## YScB2O6 (#148)
DFT-r2SCAN results
density: 3.83 g cm⁻³
energy relative to competing phases: 11 meV atom⁻¹
atomization energy per atom: 7.07 eV/atom